DFT results

GGA-PBEsol predicts that SrMg2Rh (Cmcm) has a density of states N(E) averaged over approximately E_F ± 0.2 eV of 0.499 states/eV per atom, a shear modulus (VRH average) of 24.93 GPa, an E_VRH of 62.54 GPa, a Poisson's ratio (Voigt–Reuss–Hill average) of 0.255, a speed of sound (longitudinal, polycrystalline) of 4.252 km s⁻¹ and a transverse sound velocity v_t of the polycrystalline aggregate of 2.440 km s⁻¹.